formula, space group, case, theory, remark, result
MnFeSi2, Fm-3m, -, DFT-PBEsol, -, density of electronic states g(E) within roughly 0.4 eV on either side of the Fermi level 0.747 states/eV per atom
Nb7Rh6, R-3m, -, DFT-PBEsol, -, second-order elastic constant C33 425.3 GPa; second-order elastic constant C44 80.79 GPa; polycrystalline Poisson's ratio ν (Hill average) 0.303; polycrystalline longitudinal sound velocity 6.162 km s⁻¹; transverse elastic wave velocity in the polycrystal 3.278 km s⁻¹; Debye temperature from elastic constants 434.4 K
PbSnSSe, P21/m, "(010) surface, 4.2 Å film", TM, -, calculated smallest valence-to-conduction band gap at the same k-point 1.591 eV
MgIn2Ga2, P4/mbm, -, DFT (r2SCAN), -, enthalpy of formation 0.0 eV/atom
CdSnWO6, P42nm, "(100)-oriented surface, 7.3 Å thick film", GAM, -, CBM depth below vacuum 4.9 eV
Mn4AlSnC2, P-6m2, "neutral vacancy on the Al sublattice (V_Al), supercell of 32 atoms", r2SCAN+rVV10, not the ground state; doubtful, net spin magnetic moment per cell 40.38 μB
Sc4Au3In, R-3m, "(11-20) surface, 7.2 Å film", DFT-PBEsol, -, density of electronic states g(E) within roughly 0.2 eV on either side of the Fermi level 0.900 states/eV per atom
GeS2, P42/nmc, -, r2SCAN+D3(BJ), doubtful, harmonic average of the effective mass of holes over crystal directions 1.007 m₀; polycrystalline Poisson's ratio ν (Hill average) 0.303
ScRuSi, P-62m, -, DFT-PBEsol, -, optical reflectance for 589 nm light 46.63 %; real part of the complex refractive index at 589 nm 3.768; Im(ñ) at 589 nm 2.346; real part of the complex refractive index at 193 nm 1.647; Im(ñ) at 193 nm 2.053
SrMgPtGa2, Imm2, "(100)-oriented surface, 8.7 Å thick film", hybrid DFT (HSE06), -, calculated electronic band gap 0.0 eV
Ta3SiGe4, P-43m, -, DFT-PBEsol, doubtful: the cell and its end members may not have kept one structure, SiGe–TaGe mixing energy (F-43m endmembers as reference) 94.77 meV atom⁻¹
Ta2V2N3, Fmmm, -, BEEF-vdW, -, density of electronic states g(E) within roughly 0.4 eV on either side of the Fermi level 0.583 states/eV per atom
BaCu4P2, C2/m, "(110)-oriented surface, 7.6 Å thick film", r2SCAN+SOC, -, workfunction 4.5 eV
TiTaMoIr, F-43m, "(110)-oriented surface, 4.4 Å thick film", hybrid DFT (HSE06), doubtful: it includes the strain energy of another functional's geometry, surface energy per unit area 2.9 J m⁻²
NaAg3TiTe4, P-43m, "substitutional Hg impurity at the Ag site (Hg_Ag), 1 out of 12", MS1, -, net spin magnetic moment per cell 1 μB; maximum local spin moment 0.504 μB
Sc15TaPt4Pd8Zn4, R3m, -, HISS, -, density of electronic states g(E) within roughly 0.4 eV on either side of the Fermi level 0.491 states/eV per atom
ZnGeAs2, P-4m2, -, HSE12, -, density of electronic states g(E) within roughly 0.4 eV on either side of the Fermi level 0.012 states/eV per atom
Al2SnTe, I-42d, "neutral Al antisite on the Te site (Al_Te), supercell of 32 atoms", DFT-PBEsol, doubtful, net spin magnetic moment per cell 0.028 μB; maximum local spin moment 0.001 μB
PtPd3Cu3, R-3, -, SevenNet-l3i5 (machine-learned potential), -, min. optical phonon freq. at Γ (imag. as negative) 80.42 cm-1
Cd2HgS2Te, I-4m2, "substitutional P impurity at the Te site (P_Te), 1 out of 5", r2SCAN+D3(BJ), doubtful, net spin magnetic moment per cell 0.478 μB; maximum local spin moment 0.121 μB
InCrFBr2, P4/mmm, -, DFT-PBEsol, -, density of electronic states g(E) within roughly 0.4 eV on either side of the Fermi level 0.171 states/eV per atom; spin polarisation of the electronic states near the Fermi level 97.94 %; maximum local spin moment 3.191 μB
VMnAl2, F-43m, "(110)-oriented surface, 16.6 Å thick film", DFT-PBEsol, doubtful, surface energy per unit area 2.2 J m⁻²
SrSnS2, P21/m, "(010)-oriented surface, 10.4 Å thick film", EV93, -, calculated electronic band gap 0.7 eV
BaTa2O6, P-31m, -, hybrid DFT (HSE06), -, mean atomic volume 16 Å³ per atom